Pt2Ni2GeSi3 (space group Pm), -1.6% biaxial strain in the (001) plane / DFT (PBEsol) / lattice parameter along the a axis 5.298 angstrom / lattice parameter b 3.419 angstrom / lattice parameter c 5.950 angstrom / D_calc 10.24 g/cm³ / mean distance to the closest neighbouring atom 2.322 angstrom / minimum first-shell distance around Ge 2.352 angstrom
Sn3SSeTe (space group I4mm), -2% biaxial strain in the (100) plane / DFT (PBEsol) / lattice parameter c 17.78 angstrom / D_calc 6.152 g/cm³ / mean distance to the closest neighbouring atom 2.854 angstrom / minimum first-shell distance around Se 2.862 angstrom / longest Se bond length in the first coordination shell 3.115 angstrom / lattice strain Δd/d0 of the (100) planes 1.893 %
Mo6TlTe8 (space group R-3), in the Mo6TlSe8 lattice / vdW-DF-cx / density of states N(E) averaged over approximately EF ± 0.4 eV 0.411 states/eV per atom
BaSrZr2O6 (space group P4/mmm) / DFT (PBE) / calculated Eg (direct) 3.524 eV